Simulation summary

* CaYS<sub>2</sub> (space group R-3m), tantalum incorporated on the calcium sublattice (Ta<sub>Ca</sub>), 1/7 substitution: hybrid DFT (HSE06) density of states within about 0.4 eV of the Fermi level 0.261 states/eV per atom
* Ca<sub>3</sub>Ru<sub>4</sub>Ge<sub>4</sub> (space group I-43m): hybrid DFT (HSE06) density of states within about 0.4 eV of the Fermi level 0.363 states/eV per atom
* Cd<sub>4</sub>ZrSc<sub>3</sub>Bi<sub>4</sub> (space group I-42m): DFT (PBEsol) density of states within about 0.4 eV of the Fermi level 0.620 states/eV per atom, energy of mixing from CdScBi and CdZrBi in the P4/nmm structure 13.91 meV/atom
* Rb<sub>2</sub>NbCl<sub>6</sub> (space group Fm-3m), sulfur incorporated on the chlorine sublattice (S<sub>Cl</sub>), 1/24 substitution: DFT (PBEsol) density of states within about 0.4 eV of the Fermi level 0.671 states/eV per atom